First-principles data

formula  space group  method  E_f [eV/atom]  expt.
KZn4(BO3)3  P2/c, no. 13  r2SCANh  -2.16  -
IrSe2  Pnma, no. 62  AM05  -0.34  -
bixbyite In2O3  Ia-3, no. 206  r2SCAN0  -1.86  formation enthalpy -1.92 eV/atom (C-M2O3 type, 298 K)
Zn2Mo3O8  P63mc, no. 186  r2SCAN+D3  -2.00  -